Simulation summary

crystal; symmetry; system; theory; remark; work function Φ [eV]
Ca6Ba; R-3, rhombohedral; (10-10) facet, 9.5 Å film; optPBE-vdW; -; 2.82
IrAu2Zn5; I4/mmm; (100) surface, 6.0 Å film; SOGGA; doubtful: the cells may differ in a second way, such as a distortion that only some of them made, so their differences needn't come from the stated change; 4.58
Y4SeS2; R-3m, rhombohedral; (10-11) facet, 16.6 Å film; r2SCAN meta-GGA; -; 3.44
Pt2BaSb2; C2/m, monoclinic; (110) facet, 9.5 Å film; vdW-DF2; -; 4.04
Na2KP; -; slab model of the (110) surface, about 8 Å thick (on the ordered crystal's own axes), with Ag for the outermost Na; DFT-LDA; -; 3.27
Al2Co3Nb; P4/mmm, tetragonal; (110) facet, 7.8 Å film; r²SCAN+rVV10; -; 4.64
PdAu6In2; C2/m; (100) surface, 8.9 Å film; r2SCAN meta-GGA; -; 4.54
IrLaGe2; -; slab model of the (001) surface, about 9 Å thick, with Pt for the outermost Ir; r2SCAN meta-GGA; -; 3.97
RhTiP; P-62m, hexagonal; (10-10) facet, 10.8 Å film; vdW-DF-cx; -; 3.47
ScFeIrRh; F-43m; (110) surface, 4.4 Å film; PBEsol+SOC; -; 3.95
Ti4CO5; C2/m, monoclinic; (100) facet, 18.3 Å film; OFR2; -; 3.19
RhSr6Sb2; -; slab model of the (10-10) surface, about 8 Å thick (on the ordered crystal's own axes), with Na for the outermost Sr; r2SCAN meta-GGA; -; 2.27
BaSrPdGa; R3m; (11-20) surface, 4.4 Å film; HSE06 hybrid DFT; -; 2.63
Al2NiTi; P4/mmm, tetragonal; (110) facet, 8.0 Å film; DFT-LDA; -; 4.58
La3Ni4Ga2; C2/m; (010) surface, 6.3 Å film; r2SCAN meta-GGA; -; 2.88
Ti3HfC2N2; P4mm, tetragonal; (110) facet, 6.5 Å film; GGA-PBEsol; -; 3.39
Mn3Ge; P63/mmc; (0001) surface, 4.1 Å film; GGA-PBEsol; -; 4.82
Ga2PtLa; -; slab model of the (001) surface, about 9 Å thick (on the ordered crystal's own axes); GGA-PBEsol; -; 3.94
V2Ti2CN3; R-3m, rhombohedral; (11-20) facet, 5.9 Å film; r2SCAN meta-GGA; -; 3.68
Ti2HfC2N; I4mm, tetragonal; (110) facet, 4.4 Å film; optB88-vdW; -; 3.41
ZnNiBa2; R3m, rhombohedral; (11-20) facet, 4.3 Å film; GGA-PBEsol; -; 2.46
Mg2GaGe; P21/m; (010) surface, 7.9 Å film; HSE06 hybrid DFT; -; 4.14
Rh3Ir; Pmmm, orthorhombic; (110) facet, 6.6 Å film; r2SCAN meta-GGA; -; 5.14
Cu3NiCo2; P3m1, trigonal; (11-20) facet, 3.7 Å film; r2SCAN meta-GGA; -; 4.34